{"compound": "BaIrAl2", "space_group": "Cmcm", "method": "PBEsol+SOC", "bulk resistivity at room temperature [μΩ·cm]": 45.0}
{"compound": "C15 LaPt2", "space_group": "Fd-3m", "method": "r2SCAN meta-GGA", "bulk resistivity at room temperature [μΩ·cm]": 28.0}
{"compound": "CaSn", "space_group": "Cmcm, orthorhombic", "method": "PBEsol+SOC", "bulk resistivity at room temperature [μΩ·cm]": 41.0}
{"compound": "Hf5ZnSb3", "space_group": "P63/mcm", "method": "PBEsol+SOC", "bulk resistivity at room temperature [μΩ·cm]": 67.0}
{"compound": "Nb₂MoSn", "space_group": "P4₂/mmc, tetragonal", "method": "PBEsol+SOC", "bulk resistivity at room temperature [μΩ·cm]": 95.0}
{"compound": "D019 MoRh₃", "method": "r2SCAN meta-GGA", "bulk resistivity at room temperature [μΩ·cm]": 20.0}
{"compound": "SrZnBi2", "space_group": "I4/mmm", "method": "PBEsol+SOC", "bulk resistivity at room temperature [μΩ·cm]": 130.0}
{"compound": "Nb₂CTeS", "space_group": "P3m1, trigonal", "method": "PBEsol+SOC", "bulk resistivity at room temperature [μΩ·cm]": 100.0}
{"compound": "Ho₄Rh₇Ge₆", "space_group": "Im3̄m, cubic", "method": "r2SCAN meta-GGA", "bulk resistivity at room temperature [μΩ·cm]": 51.0}
{"compound": "Zr₂Ga", "space_group": "I4/mcm, tetragonal", "method": "r2SCAN meta-GGA", "bulk resistivity at room temperature [μΩ·cm]": 39.0}
{"compound": "Fe₇Co", "space_group": "Immm, orthorhombic", "method": "GGA-PBEsol", "bulk resistivity at room temperature [μΩ·cm]": 8.3}
{"compound": "Sc₄HfN₄", "space_group": "R3̄m, rhombohedral", "method": "r2SCAN meta-GGA", "bulk resistivity at room temperature [μΩ·cm]": 28.0}
{"compound": "WN", "space_group": "Cm, monoclinic", "method": "r2SCAN meta-GGA", "bulk resistivity at room temperature [μΩ·cm]": 26.0}
{"compound": "DyNiIn₂", "space_group": "Cmcm, orthorhombic", "method": "r2SCAN meta-GGA", "bulk resistivity at room temperature [μΩ·cm]": 24.0}
{"compound": "Heusler Co₂ZrSn", "method": "GGA-PBEsol", "bulk resistivity at room temperature [μΩ·cm]": 30.0}
{"compound": "Zr₈C₅N₃", "space_group": "R3̄m, rhombohedral", "method": "r2SCAN meta-GGA", "bulk resistivity at room temperature [μΩ·cm]": 14.0}
{"compound": "DyCoC2", "space_group": "Amm2", "method": "r2SCAN meta-GGA", "bulk resistivity at room temperature [μΩ·cm]": 55.0}
{"compound": "spinel CuCo₂S₄", "method": "r2SCAN meta-GGA", "bulk resistivity at room temperature [μΩ·cm]": 93.0, "measured": "resistivity = 400 μΩ cm (spinel, 300 K, p-type metal)"}
{"compound": "La₃SnTe₂", "space_group": "Immm, orthorhombic", "method": "PBEsol+SOC", "bulk resistivity at room temperature [μΩ·cm]": 29.0}
{"compound": "PtAg₇", "space_group": "Fm3̄m, cubic", "method": "PBEsol+SOC", "bulk resistivity at room temperature [μΩ·cm]": 2.8}
{"compound": "YNiAl₄Ge₂", "space_group": "R3̄m, rhombohedral", "method": "r2SCAN meta-GGA", "bulk resistivity at room temperature [μΩ·cm]": 15.0}
{"compound": "Ba₃Ir₄Sn₄", "space_group": "I4̄3m, cubic", "method": "PBEsol+SOC", "bulk resistivity at room temperature [μΩ·cm]": 92.0}
{"compound": "NaAu2", "space_group": "Fd-3m", "method": "r2SCAN meta-GGA", "bulk resistivity at room temperature [μΩ·cm]": 10.0}
{"compound": "Cu", "space_group": "Fm3̄m, cubic", "method": "r2SCAN meta-GGA", "bulk resistivity at room temperature [μΩ·cm]": 1.7, "measured": "resistivity = 1.68 μΩ cm (bulk)"}